Q: What does a learned potential give for a-S-Ge (15 at.% Ge, balance S)?
A: The mass density (ρ) is 2.222 g cm⁻³, the atomic number density is 35.09 atoms/nm³ and the mean coordination number (MCN) is 2.302.

Task: estimate the r²SCAN result for amorphous Al55Hf26Ti19 oxide (remark: a learned potential made the glass).
Answer: dielectric constant κ (static) 16.0

Q: What does r2SCAN with HSE06's shift give for amorphous silicon gallium indium aluminum oxide (Si$_{0.29}$Ga$_{0.28}$In$_{0.22}$Al$_{0.21}$O$_{1.645}$) (remark: a learned potential made the glass)?
A: The n(633 nm) is 1.765.

Q: What does r²SCAN give for a-Te-Sn-Ge (15 at.% Sn and 14 at.% Ge, balance Te) (remark: a learned potential made the glass)?
A: The dielectric constant κ (static) is 35.4.

Q: What does r²SCAN give for amorphous hafnium titanium aluminum oxide (Hf$_{0.49}$Ti$_{0.3}$Al$_{0.21}$O$_{1.895}$) (remark: a learned potential made the glass)?
A: The dielectric constant κ (static) is 18.9.

Q: What does r2SCAN+rVV10 give for a-Te-Sb-Se (13 at.% Sb and 5 at.% Se, balance Te) (remark: a learned potential made the glass)?
A: The mass density (ρ) is 5.751 g cm⁻³, the Young's modulus (Y) is 20.3 GPa, the average CN is 2.40, the avg. bond length is 2.851 angstrom and the formation energy relative to the pure elements is 0.0755 eV per atom.

Q: What does r2SCAN with HSE06's shift give for amorphous hafnium lanthanum oxide (Hf$_{0.58}$La$_{0.42}$O$_{1.79}$) (remark: a learned potential made the glass)?
A: The theoretical Tauc band gap is 5.32 eV and the n(633 nm) is 2.074.

Task: estimate the r2SCAN with HSE06's shift result for amorphous aluminum zirconium hafnium oxide (Al$_{0.67}$Zr$_{0.27}$Hf$_{0.06}$O$_{1.665}$) (remark: a learned potential made the glass).
Answer: theoretical Tauc band gap 5.56 eV and n(633 nm) 1.877